With r2SCAN molecular dynamics, we obtain for the recoil ejection of AlF from the surface of (111)-oriented aluminum with 10.9 × 10¹⁴ fluorine atoms/cm² added to its bare surface (8.323 eV recoil of AlF as a whole along the outward surface normal, 4 Al-F bonds to the surface, Al 1.55 Å below the highest atom, 0.83 nm² cell, 0 K, single trajectory, departing fragment = kicked atoms plus any ligands still attached, minus any atoms that broke away) a peak restoring force F$_{max}$ on the ejecting fragment of 6.35 eV/Å and a Δz at F$_{max}$ for the departing fragment of 0.75 Å.
Calculations on the recoil ejection of HfF from the surface of hydroxylated m-HfO$_{2}$ ($\bar{1}$11) with 2.3/nm² terminal OH and 2.3/nm² bridging OH, subsequently modified by replacing OH with F (3.1/nm²) (HfF (bridging ligands included) given a 20.18 eV kick normal to and out of the surface, 6 Hf-O and 1 F-Hf bonds to the surface, Hf lying 2.01 Å below the top atom, 1.31 nm² lateral cell, 0 K, one MD run, desorbing fragment = kicked atoms with retained ligands, minus any fragments that broke loose) with r2SCAN molecular dynamics (remark: may be off, as the trajectory didn't conserve energy well) yield a peak restoring force F$_{max}$ on the ejecting fragment of 8.09 eV/Å and a Δz at F$_{max}$ for the departing fragment of 0.76 Å.